Calculations on rhombohedral Mg₂AgO₆Cl in R3, #146 with r2SCAN yield a D(E) averaged from about 0.2 eV below to about 0.2 eV above EF of 0.934 states/eV per atom.